DFT results

Ga4NP2Sb (No. 156), (11-20) surface plane, 9.5 Å thick film by SOGGA -> electron affinity 3.91 eV
PbCdSe2 (P63mc), (10-10) surface, 7.3 Å film by rev-vdW-DF2 -> electron affinity 4.10 eV
Hf3S2Se2Te2 (No. 5), 2D sheet, 1 monolayer by HSE06+D3 -> electron affinity 4.78 eV
LiIO3 (P63), (10-10) surface, 9.4 Å film by HSE06@PBE -> electron affinity 2.28 eV
ordered Sr0.5Ca0.5I2 (No. 10), 2D sheet, 1 monolayer by rVV10 -> electron affinity 3.01 eV
Sc2CrH6 (Fm-3m), (111) surface, 7.5 Å film by r2SCAN+rVV10 -> electron affinity 2.18 eV
TiCu3O4 (No. 8), (010) surface plane, 5.9 Å thick film by PBEsol -> electron affinity 5.57 eV
ZrSnSe4, 2D sheet by LDA -> electron affinity 5.78 eV